r2SCAN+rVV10 predicts that the band of the symmetric Si-C stretch of CH3 bonded to Si (one mode per cell) at the reacting site after the step Si-H* + SiMe3(NMe2) → Si-SiMe3* + HNMe2 on Si(110), with one H on each top Si atom (1.3 nm² cell) (remark: the product may have lower forms) has an avg. bond length (stretching bonds) of 1.875 angstrom, an interatomic force constant along the bond axis, from the Cartesian Hessian of 13.9 eV/Å² and a weight of the assigned motion in the band of 78 %.